Simulation summary

hexagonal GeSb4Te7 [P-3m1], point defect Rh_Sb (site 1 of 2), 1-in-12 replacement by vdW-DF3-opt1 (remark: doubtful: it includes the strain energy of another functional's geometry) => substitution energy 0.17 eV
CoCu7 [P2/m], Fe substituting for Cu (site 4 of 5), 1 in 28 by r²SCAN+rVV10 (remark: doubtful: it includes the strain energy of another functional's geometry) => substitution energy 0.19 eV
AgIn3Sn2S8 [R3m], point defect Br_S (next to 1 Ag, 2 In and 1 Sn), 1-in-16 replacement by r²SCAN+rVV10 => substitution energy -0.54 eV
LaCuO3 [Imma], Pd substituting for Cu, 1 in 8 by HSE06 (remark: doubtful: the cells may differ in a second way, such as a distortion that only some of them made, so their differences needn't come from the stated change) => substitution energy -1.96 eV
Zn3Ga2Se6 [R3, no. 146], boron at the zinc position, 1 out of 9 by PBEsol => substitution energy 2.76 eV
Hf6O [C2/m], point defect P_O, 1-in-4 replacement by r²SCAN+rVV10 (remark: doubtful: it includes the strain energy of another functional's geometry) => substitution energy 4.52 eV
MgAuIn [F-43m], Cd substituting for In, 1 in 16 by r2SCAN (remark: doubtful) => substitution energy 0.31 eV
SrRh2B2 [Fddd], point defect Ta_Sr, 1-in-8 replacement by r²SCAN+SOC => substitution energy 4.26 eV
BaMgLa2O5 [Immm], point defect Sr_Ba, 1-in-5 replacement by HSE06 => substitution energy 0.26 eV
Ba3PtO4 [I4/mmm], point defect Li_Pt, 1-in-4 replacement by r2SCAN => substitution energy 0.15 eV
A15 Ta3Au, point defect Be_Au, 1-in-8 replacement by HSE06 => substitution energy -0.10 eV
Zr4InN2 [Cmcm], Ga substituting for In, 1 in 4 by r2SCAN => substitution energy -0.87 eV
Mg6PtIn2 [P31m], Zn substituting for Pt, 1 in 6 by HSE06 => substitution energy 2.01 eV
La4Pt3Zn [Pmm2], point defect Hg_Zn, 1-in-4 replacement by r²SCAN+SOC (remark: doubtful: it includes the strain energy of another functional's geometry) => substitution energy -0.50 eV
D022 TaAl3, point defect Li_Al (site 1 of 2), 1-in-27 replacement by PET-OMAD-S (machine-learned potential) => substitution energy 0.60 eV
B5N4P [I-4], point defect C_N, 1-in-16 replacement by PBEsol => substitution energy 3.21 eV
Cr4ZnC2P [P-6m2], point defect In_Zn, 1-in-4 replacement by PBEsol (remark: doubtful: the cells may be in different spin or electronic states, so their differences needn't come from the stated change) => substitution energy -0.03 eV
MnRuFeGa [R3m], Si substituting for Ga, 1 in 8 by PBEsol => substitution energy -1.16 eV
A15 Mo3Si [Pm-3n], point defect W_Si, 1-in-8 replacement by TM (remark: doubtful: it includes the strain energy of another functional's geometry) => substitution energy 2.67 eV
Sn3GeSi2 [Cm], point defect In_Sn (site 2 of 6), 1-in-18 replacement by r²SCAN+rVV10+SOC (remark: doubtful: it includes the strain energy of another functional's geometry) => substitution energy 0.21 eV
BaZn3P3 [Pm-3n], point defect Cd_Zn, 1-in-12 replacement by BEEF-vdW (remark: doubtful: it includes the strain energy of another functional's geometry) => substitution energy 0.61 eV
ordered GaP0.125As0.75Sb0.125 [Pm], point defect Bi_As (site 6 of 6), 1-in-12 replacement by r2SCAN => substitution energy 1.28 eV
Ti2VAu [P4/mmm], point defect Cd_Au, 1-in-8 replacement by r2SCAN => substitution energy 1.16 eV
ferroelectric LiNbO3 [R3c], Sn substituting for Li, 1 in 8 by vdW-DF-cx (remark: doubtful: it includes the strain energy of another functional's geometry) => substitution energy 3.80 eV
Hf4AlC2Sb [P-6m2], point defect As_Sb, 1-in-4 replacement by r2SCAN => substitution energy -0.73 eV
TiTaRuCo [Pmmm], point defect Fe_Co, 1-in-8 replacement by SevenNet-0 (machine-learned potential) => substitution energy -0.28 eV
Sc3Co2In4 [P-6], point defect Fe_Co (6-fold site), 1-in-6 replacement by HSE06 (remark: doubtful: it includes the strain energy of another functional's geometry) => substitution energy 0.49 eV
Cd3In2GeO8 [P1], point defect Sb_Cd (site 1 of 3), 1-in-6 replacement by HSE06 (remark: doubtful: it includes the strain energy of another functional's geometry) => substitution energy 0.96 eV
α-TiAu, point defect Ga_Ti, 1-in-16 replacement by MACE-MPA-0 (machine-learned potential) => substitution energy 0.59 eV
double perovskite Sr2AlTaO6 [Fm-3m], Mo substituting for Al, 1 in 4 by PBEsol (remark: doubtful: it includes the strain energy of another functional's geometry) => substitution energy 4.60 eV
LiIrBi2O6 [R3], point defect Sb_Bi (site 2 of 2), 1-in-6 replacement by BLYP (remark: doubtful: it includes the strain energy of another functional's geometry) => substitution energy 0.97 eV
CsYIn2Cl6 [R3], Hg substituting for In (site 2 of 2), 1 in 6 by MACE-MPA-0 (machine-learned potential) => substitution energy 0.90 eV